DFT results

When the neutral O self-interstitial in tetragonal IrO₂ [P4₂/mnm] (24-atom supercell) is calculated with DFT-PBE, the N(E) within ~0.4 eV of EF is 0.449 states/eV per atom.
When monoclinic Al₁₄GeP₁₂As₃ [Cm] is calculated with DFT-PBE (remark: doubtful), the maximum local spin moment is 0.030 Bohr magnetons.
We ran PBEsol+D3(BJ) on trigonal CaI₂ [P3̄m1] and found that its highest zone-center phonon frequency of the computed cell is 233.4 1/cm.
When the tetragonal LaNbO₄(001) surface (film thickness 8.6 Å) is calculated with DFT-PBEsol, the EA is 2.97 eV.
We ran SevenNet-l3i5+D3(BJ) (machine-learned potential) on a 2D slab of monoclinic Hf₂PS₂Cl [Pm] (2L) and found that its cleavage energy Ecl is 0.38 J m-2.
We ran PET-OMat-S (machine-learned potential) on monoclinic PdNiSi₂ [P2₁] and found that its cell volume per atom is 13.0 Å3/atom.
We ran DFT-PBE on Al5As3Sb2 [C2] and found that its average nearest-neighbor distance around As (CN = 4) is 2.501 Å.
We ran DFT-PBE on orthorhombic Zr₃C₂N [Immm] and found that its mass density is 6.758 g/cm3, its average distance from each atom to its closest neighbor is 2.330 Å, its a-axis length is 3.308 Å, its unit-cell parameter b is 4.666 Å, its c lattice constant is 9.925 Å and its average nearest-neighbor distance around N (CN = 6) is 2.341 Å.
We ran RPBE on a slab model of the (010) surface of CoB (roughly 11 Å in thickness, outermost B sites occupied by C) (remark: doubtful) and found that its vacuum work function is 4.20 eV.
We ran MS2 on trigonal Hf₃SeS₅ [P31m] and found that its hole effective mass mh* harmonically averaged over directions is 0.598 m_0.
When the trigonal Li₂MnO₂(0001) surface [P3̄m1] (film thickness 15.7 Å) is calculated with DFT-PBEsol, the average distance from each atom to its closest neighbor is 1.994 Å, the geometric slab thickness excluding atomic radii is 14.28 Å and the separation of the closest pair of atoms is 1.933 Å.
When the monoclinic NaHS(110) surface [P2₁/m] (film thickness 8.7 Å) is calculated with DFT-PBEsol, the calculated E_gap is 3.14 eV.